First-principles data

compound & space group & case & theory & remark & surface energy [J/m2] \\
\hline
4H-aluminum nitride(10-10) surface & - & - & DFT (r2SCAN) & - & 2.79 \\
RuRhIrZnGa2Ge2 & Pnn2 & (013) surface & DFT (r2SCAN) & - & 1.52 \\
rosiaite-type calcium metaantimonate(0001) surface & - & - & DFT (r2SCAN) & may be polar & 2.23 \\
PtSnO4 & I41md & (100) surface & DFT (r2SCAN) & - & 1.47 \\
Ag2AuGe2Si3P6(101) surface & I-42m & - & DFT (r2SCAN) & may be polar & 0.98 \\
YTh2Sn2S3 & I4/mmm & (112) surface & r2SCAN+rVV10 & - & 0.97 \\
HfTaP2 & P63/mmc & (10-13) surface & DFT (r2SCAN) & - & 0.97 \\
aluminum tungsten oxide (Al6WO12) & R-3 & (11-26) face & DFT (r2SCAN) & - & 1.66 \\
titanium beryllium boride (Ti3BeB5) & P-62m & (0001) face & DFT (r2SCAN) & - & 4.08 \\
yttrium rhodium carbide (YRhC) & P4_2/mmc & (102) face & DFT (r2SCAN) & - & 1.65 \\
Ga4ON3(221) surface & P-43m & - & DFT (r2SCAN) & - & 0.73 \\
intermetallic Mg2AuGa8(102) surface & P4/mmm & - & DFT (r2SCAN) & - & 0.62 \\